{"compound": "on Mo(110), the step Mo(cyclo-C(CH₂)CHCHCHCHCH)(a) → Mo(a) + cyclo-C(CH₂)CHCHCHCHCH(a)", "method": "harmonic transition-state theory on optB88-vdW//rev-vdW-DF2", "remark": "the same calculation in rev-vdW-DF2 missed its lab check on barriers; an adsorbate's ring lies on the surface, and has nearly left its metal", "log10 of the forward rate constant in s⁻¹ at 200 °C": 6.3, "log10 of the forward rate constant in s⁻¹ at 300 °C": 7.4, "log10 of the forward rate constant in s⁻¹ at 400 °C": 8.2}
{"compound": "NiCl₂(a) + Al(a) → AlCl(a) + NiCl(a) on Ni₂Al₃(10-11) (Al-terminated)", "method": "harmonic transition-state theory on RPBE//rev-vdW-DF2", "remark": "the saddle is only one stage's, and another may be higher; DFT didn't follow the whole path", "log10(kf/s⁻¹) at 200 °C, per site at unit coverages": 3.7, "log10(kf/s⁻¹) at 300 °C, per site at unit coverages": 5.3, "log10(kf/s⁻¹) at 400 °C, per site at unit coverages": 6.4, "300 °C reverse rate constant per site at unit coverages, log10(k/s⁻¹)": 3.5}
{"compound": "the reaction CH3CH2OH* → CH2CH2OH* + H* on Ru(0001) precovered with 0.6 cymene per nm²", "system": "1.59 nm² cell, cymene: p-cymene", "method": "harmonic transition-state theory on r2SCAN+rVV10//rev-vdW-DF2", "remark": "the same calculation in rev-vdW-DF2 missed its lab check on clean surfaces' barriers", "log10 of the forward rate constant in s⁻¹ at 200 °C": 6.5, "log10 of the forward rate constant in s⁻¹ at 300 °C": 7.5, "log10 of the forward rate constant in s⁻¹ at 400 °C": 8.2, "300 °C reverse rate constant per site at unit coverages, log10(k/s⁻¹)": 5.6}
{"compound": "the reaction Sc(Me-amd)Cp2* → Sc(Me-amd)(Cp)* + (Cp)* on Al/Sc-terminated Al3Sc(111) precovered with 6.9 CH3 per nm²", "system": "2.03 nm² cell, Me-amd: N,N'-dimethylacetamidinate", "method": "harmonic transition-state theory on rev-vdW-DF2", "remark": "this method missed its lab check on clean surfaces' barriers; only an estimate, as no saddle converged; may be too fast, as any rise to the separated fragments isn't counted", "log10 of the forward rate constant in s⁻¹ at 200 °C": -8.0, "log10 of the forward rate constant in s⁻¹ at 300 °C": -4.6, "log10 of the forward rate constant in s⁻¹ at 400 °C": -2.1, "log10 of the reactive sticking probability at 300 °C, assuming no blocking by the layer": -18.0}
{"compound": "surface reaction (CH₃)₃CNH₂_ads → CH₃C(CH₂)(CH₃)NH₂_ads + H_ads on Rh(111) with 3.0 × 10¹⁴ cm⁻² of preadsorbed CH₂CHCH₂", "system": "surface cell area 1.01 nm²", "method": "harmonic transition-state theory on optB88-vdW//rev-vdW-DF2", "remark": "the same calculation in rev-vdW-DF2 missed its lab check on clean surfaces' barriers; the layer rearranges into a higher form than its reference, and a lower one may exist; may be too fast, as any rise to the separated fragments isn't counted", "log10 of the forward rate constant in s⁻¹ at 200 °C": 3.2, "log10 of the forward rate constant in s⁻¹ at 300 °C": 4.8, "log10 of the forward rate constant in s⁻¹ at 400 °C": 5.9}
{"compound": "the reaction CH3CCH* → CH3CC* + H* on Hf/N-terminated HfN(100)", "method": "harmonic transition-state theory on RPBE//rev-vdW-DF2", "log10 of the forward rate constant in s⁻¹ at 200 °C": 3.4, "log10 of the forward rate constant in s⁻¹ at 300 °C": 5.2, "log10 of the forward rate constant in s⁻¹ at 400 °C": 6.5, "300 °C reverse rate constant per site at unit coverages, log10(k/s⁻¹)": 4.4, "log10 of the reactive sticking coefficient at 300 °C": -1.3}
{"compound": "the reaction TiCl4* + H* → TiCl3* + HCl* on Si/Ti-terminated Ti5Si3(0001)", "method": "harmonic transition-state theory on optB88-vdW//rev-vdW-DF2", "remark": "the same calculation in rev-vdW-DF2 missed its lab check on barriers; the program warned about an electronic state; a much lower path may exist; the path's real top is probably higher; only an estimate, as no saddle converged", "log10(kf/s⁻¹) at 200 °C, per site at unit coverages": -13.4, "log10(kf/s⁻¹) at 300 °C, per site at unit coverages": -8.6, "log10(kf/s⁻¹) at 400 °C, per site at unit coverages": -5.2, "300 °C reverse rate constant per site at unit coverages, log10(k/s⁻¹)": 3.2}
{"compound": "the reaction Si2Cl6* → SiCl2SiCl3* + Cl* on Si-terminated IrSi(011) (axes b < a < c) precovered with 19.1 Ir per nm²", "system": "1.57 nm² cell", "method": "harmonic transition-state theory on optB88-vdW//rev-vdW-DF2", "remark": "the same calculation in rev-vdW-DF2 missed its lab check on clean surfaces' barriers; the surface itself rearranges; the saddle is mainly another motion than the bond's breaking; may be too fast, as any rise to the separated fragments isn't counted", "log10 of the forward rate constant in s⁻¹ at 200 °C": 10.9, "log10 of the forward rate constant in s⁻¹ at 300 °C": 11.1, "log10 of the forward rate constant in s⁻¹ at 400 °C": 11.3, "log10 of the reactive sticking coefficient at 300 °C": 0.0}
{"compound": "reaction AlH(CH3)2* → Al(CH3)2* + H* on Al-terminated γ-TiAl(110) precovered with 7.3 Br per nm²", "system": "surface cell area 1.37 nm²", "method": "harmonic transition-state theory on r2SCAN+rVV10//rev-vdW-DF2", "remark": "the same calculation in rev-vdW-DF2 missed its lab check on clean surfaces' barriers; the surface itself rearranges; the layer has a lower arrangement that the search missed; the barrier may be too high, as the path starts above the reactants' lowest state; the saddle has no imaginary mode on a rigid slab; may include a further rebuilding of the surface; the slab's lower magnetic state isn't used", "log10 of the forward rate constant in s⁻¹ at 200 °C": 2.4, "log10 of the forward rate constant in s⁻¹ at 300 °C": 4.1, "log10 of the forward rate constant in s⁻¹ at 400 °C": 5.4}
{"compound": "the reaction Ta(NH3)Cp2* → Ta(NH2)Cp2* + H* on N-terminated ε-TaN(10-11)", "method": "harmonic transition-state theory on rev-vdW-DF2", "remark": "this method missed its lab check on barriers", "log10 of the forward rate constant in s⁻¹ at 200 °C": 5.9, "log10 of the forward rate constant in s⁻¹ at 300 °C": 7.0, "log10 of the forward rate constant in s⁻¹ at 400 °C": 7.9, "300 °C reverse rate constant per site at unit coverages, log10(k/s⁻¹)": -3.6}
{"compound": "reaction Ir(C2H4)2(Cp)* → Ir(C2H4)(Cp)* + C2H4* on Ir(111) precovered with 1.9 (Cp) per nm²", "system": "surface cell area 1.61 nm²", "method": "harmonic transition-state theory on optB88-vdW//rev-vdW-DF2", "remark": "the same calculation in rev-vdW-DF2 missed its lab check on clean surfaces' barriers; the layer has a lower arrangement that the search missed; the barrier may be too high, as the path starts above the reactants' lowest state; may be too fast, as any rise to the separated fragments isn't counted", "log10 of the forward rate constant in s⁻¹ at 200 °C": -0.2, "log10 of the forward rate constant in s⁻¹ at 300 °C": 2.1, "log10 of the forward rate constant in s⁻¹ at 400 °C": 3.7, "log10 of the reactive sticking probability at 300 °C, assuming no blocking by the layer": -5.0}
{"compound": "SiH₄* dissociation into SiH₃* and H* on Si-terminated NiSi₂(111) with 15.6 preadsorbed Ni atoms per nm²", "system": "surface cell area 1.15 nm²", "method": "harmonic transition-state theory on RPBE//rev-vdW-DF2", "log10 of the forward rate constant in s⁻¹ at 200 °C": 11.4, "log10 of the forward rate constant in s⁻¹ at 300 °C": 11.6, "log10 of the forward rate constant in s⁻¹ at 400 °C": 11.7, "300 °C reverse rate constant per site at unit coverages, log10(k/s⁻¹)": 11.5, "log10 of the reactive sticking coefficient at 300 °C": 0.0}
{"compound": "reaction SiI* + H* → HI* + Si* on Mo/Si-terminated tetragonal MoSi2(110)", "method": "harmonic transition-state theory on RPBE//rev-vdW-DF2", "remark": "no saddle was found on the path", "log10(kf/s⁻¹) at 200 °C, per site at unit coverages": 2.1, "log10(kf/s⁻¹) at 300 °C, per site at unit coverages": 4.2, "log10(kf/s⁻¹) at 400 °C, per site at unit coverages": 5.7, "300 °C reverse rate constant per site at unit coverages, log10(k/s⁻¹)": 11.1}
{"compound": "dissociation of Mo(cyclo[CCHCHCHCHCH])* into Mo* and cyclo[CCHCHCHCHCH]* on the Si-terminated Mo₅Si₃(110) surface", "method": "harmonic transition-state theory on RPBE//rev-vdW-DF2", "remark": "DFT didn't follow the whole path; the saddle is mainly another motion than the bond's breaking", "log10 of the forward rate constant in s⁻¹ at 200 °C": -8.8, "log10 of the forward rate constant in s⁻¹ at 300 °C": -4.8, "log10 of the forward rate constant in s⁻¹ at 400 °C": -2.1, "300 °C reverse rate constant per site at unit coverages, log10(k/s⁻¹)": 3.3}
{"compound": "reaction TiCpCl3* → Ti(cyclo[CCHCHCHCH])Cl3* + H* on Si-terminated C54-TiSi2(111) precovered with 3.7 N(CH3)2 per nm²", "system": "surface cell area 1.36 nm²", "method": "harmonic transition-state theory on RPBE//rev-vdW-DF2", "remark": "the layer rearranges into a higher form than its reference, and a lower one may exist; may be too fast, as any rise to the separated fragments isn't counted; the reactant is unbound in this method, so this means little", "log10 of the forward rate constant in s⁻¹ at 200 °C": -23.9, "log10 of the forward rate constant in s⁻¹ at 300 °C": -17.6, "log10 of the forward rate constant in s⁻¹ at 400 °C": -13.2}
{"compound": "reaction CH2C* → CH2* + C* on Al/Cu-terminated η2-CuAl(001) (axes b < c < a)", "method": "harmonic transition-state theory on r2SCAN+rVV10//rev-vdW-DF2", "remark": "the same calculation in rev-vdW-DF2 missed its lab check on barriers", "log10 of the forward rate constant in s⁻¹ at 200 °C": -8.1, "log10 of the forward rate constant in s⁻¹ at 300 °C": -4.5, "log10 of the forward rate constant in s⁻¹ at 400 °C": -1.9, "300 °C reverse rate constant per site at unit coverages, log10(k/s⁻¹)": -1.7}
{"compound": "the reaction Ni(CO)4* → Ni(CO)3* + CO* on Al/Ni-terminated NiAl(110) precovered with 10.7 H per nm²", "system": "0.94 nm² cell", "method": "harmonic transition-state theory on rev-vdW-DF2", "remark": "this method missed its lab check on clean surfaces' barriers; the layer rearranges into a higher form than its reference, and a lower one may exist; the saddle has no imaginary mode on a rigid slab; may be too fast, as any rise to the separated fragments isn't counted", "log10 of the forward rate constant in s⁻¹ at 200 °C": 6.4, "log10 of the forward rate constant in s⁻¹ at 300 °C": 7.4, "log10 of the forward rate constant in s⁻¹ at 400 °C": 8.1}
{"compound": "reaction AlCpCl* → AlCl* + (Cp)* on Al/Ru-terminated RuAl(110)", "method": "harmonic transition-state theory on rev-vdW-DF2", "remark": "this method missed its lab check on barriers; an adsorbate's ring lies on the surface, and has nearly left its metal", "log10 of the forward rate constant in s⁻¹ at 200 °C": 11.6, "log10 of the forward rate constant in s⁻¹ at 300 °C": 11.9, "log10 of the forward rate constant in s⁻¹ at 400 °C": 12.1}
{"compound": "*Nb(CH₃)₃Cl₂ decomposition to *Nb(CH₃)₂Cl₂ + *CH₃ over the Si-terminated (10-12) facet of NbSi₂ already covered by 5.2 I adatoms per nm²", "system": "surface cell area 1.53 nm²", "method": "harmonic transition-state theory on RPBE//rev-vdW-DF2", "remark": "the layer rearranges into a higher form than its reference, and a lower one may exist; may be too fast, as any rise to the separated fragments isn't counted; the reactant is unbound in this method, so this means little", "log10 of the forward rate constant in s⁻¹ at 200 °C": -35.8, "log10 of the forward rate constant in s⁻¹ at 300 °C": -28.1, "log10 of the forward rate constant in s⁻¹ at 400 °C": -22.8}
{"compound": "dissociation of adsorbed SiH₂Cl₂ into SiHCl₂* and H* on Si-terminated CoSi₂(111) bearing 1.8 PF₃ per nm²", "system": "surface cell area 1.12 nm²", "method": "harmonic transition-state theory on optB88-vdW//rev-vdW-DF2", "remark": "the same calculation in rev-vdW-DF2 missed its lab check on clean surfaces' barriers", "log10 of the forward rate constant in s⁻¹ at 200 °C": 5.3, "log10 of the forward rate constant in s⁻¹ at 300 °C": 6.5, "log10 of the forward rate constant in s⁻¹ at 400 °C": 7.3, "300 °C reverse rate constant per site at unit coverages, log10(k/s⁻¹)": 1.4, "log10 of the reactive sticking probability at 300 °C, assuming no blocking by the layer": -4.8}
{"compound": "TaSi₂(10-12) surface reaction N(CH₃)₂* → CH₃NCH₂* + H* (Si-terminated slab, 11.8 at./nm² of preadsorbed Si)", "system": "surface cell area 1.53 nm²", "method": "harmonic transition-state theory on rev-vdW-DF2", "remark": "this method missed its lab check on clean surfaces' barriers", "log10 of the forward rate constant in s⁻¹ at 200 °C": -0.7, "log10 of the forward rate constant in s⁻¹ at 300 °C": 1.6, "log10 of the forward rate constant in s⁻¹ at 400 °C": 3.3, "300 °C reverse rate constant per site at unit coverages, log10(k/s⁻¹)": -0.5}
{"compound": "Si₂Cl₆(ad) → SiCl₂SiCl₃(ad) + Cl(ad) on Ni/Si-terminated NiSi(111) precovered with CO at 6.9 × 10¹⁴ cm⁻²", "system": "surface cell area 1.16 nm²", "method": "harmonic transition-state theory on optB88-vdW//rev-vdW-DF2", "remark": "the same calculation in rev-vdW-DF2 missed its lab check on clean surfaces' barriers; the surface itself rearranges; the barrier may be too low, as DFT didn't follow the whole path; may be too fast, as any rise to the separated fragments isn't counted", "log10 of the forward rate constant in s⁻¹ at 200 °C": -3.6, "log10 of the forward rate constant in s⁻¹ at 300 °C": -0.7, "log10 of the forward rate constant in s⁻¹ at 400 °C": 1.3, "log10 of the reactive sticking probability at 300 °C, assuming no blocking by the layer": -11.0}
{"compound": "ligand dissociation (Al(CH₃CH(CH₂)CH₃)3F* → Al(CH₃CH(CH₂)CH₃)2F* + CH₃CH(CH₂)CH₃*) on the Al/Ir termination of IrAl(110)", "method": "harmonic transition-state theory on optB88-vdW//rev-vdW-DF2", "remark": "the same calculation in rev-vdW-DF2 missed its lab check on barriers; a bond is so stretched that an adsorbate may be little more than its pieces; the path may not begin at the reactant's pose; DFT didn't follow the whole path", "log10 of the forward rate constant in s⁻¹ at 200 °C": 4.9, "log10 of the forward rate constant in s⁻¹ at 300 °C": 6.2, "log10 of the forward rate constant in s⁻¹ at 400 °C": 7.1, "300 °C reverse rate constant per site at unit coverages, log10(k/s⁻¹)": -2.1}
{"compound": "dissociation of adsorbed cyclo[CH(SiCl₃)CHCHCHCH] into adsorbed Cp and SiCl₃ on the Si-terminated HfSi(210) surface (lattice parameters b < c < a)", "method": "harmonic transition-state theory on RPBE//rev-vdW-DF2", "remark": "the reactant is unbound in this method, so this means little", "log10 of the forward rate constant in s⁻¹ at 200 °C": 5.9, "log10 of the forward rate constant in s⁻¹ at 300 °C": 7.1, "log10 of the forward rate constant in s⁻¹ at 400 °C": 7.9}